Computed values

Ir$_3$Co$_3$Nb$_2$ (space group Pm)
functional: DFT-r2SCAN
density of states at the Fermi energy: 0.47 per eV per atom

Sc4Ni2RhGa (space group R-3m)
functional: DFT-r2SCAN
density of states at the Fermi energy: 0.40 per eV per atom